According to r2SCAN meta-GGA, the (101̄3) face of hexagonal Ta₃N (space group P6₃22, No. 182) has a work function of 4.05 eV. According to r2SCAN meta-GGA, orthorhombic Al₈SiO₁₄ (space group Pmc2₁, No. 26) has a free path beyond which half of the heat is carried at 300 K by the Boltzmann equation in r2SCAN of 24.8 nm and a share of the heat-carrying phonons' scattering that is by four-phonon collisions at 300 K by the Boltzmann equation in r2SCAN of 5.0 %. At the r2SCAN meta-GGA level, rhombohedral Y₆IrO₁₂ (space group R3̄, No. 148) (remark: without scattering by spins) shows a lattice thermal conductivity along a at 300 K by the Boltzmann equation in r2SCAN of 5.03 W/(m K), a lattice thermal conductivity along b at 300 K by the Boltzmann equation in r2SCAN of 5.03 W/(m K), a lattice thermal conductivity along c at 300 K by the Boltzmann equation in r2SCAN of 6.36 W/(m K), a mean lattice thermal conductivity with one isotope of each element at 300 K by the Boltzmann equation in r2SCAN of 5.47 W/(m K) and a lattice thermal conductivity in its best direction at 300 K by the Boltzmann equation in r2SCAN of 6.36 W/(m K). According to r2SCAN meta-GGA, tetragonal Ag₂BeSiS₄ (space group I4̄, No. 82) has a bulk modulus of 74 GPa. At the r2SCAN+rVV10 level, monoclinic SrReN₃ (space group C2/c, No. 15) shows a volume of 16.6 Å³ per atom. At the r2SCAN meta-GGA level, the (112) face of tetragonal YCo₂B₂C (space group I4/mmm, No. 139) shows a surface energy of 1.78 J/m². At the HSE06+D3 level, tetragonal thorium oxide telluride (space group P4/nmm, No. 129) shows a net moment of 0.00 μB per atom. At the Boltzmann equation in r2SCAN+rVV10 level, YbMg2Bi2 (space group P-3m1) shows a mean width of the phonons, as a share of their frequency, in r2SCAN with dispersion forces at 300 K of 1.0 %.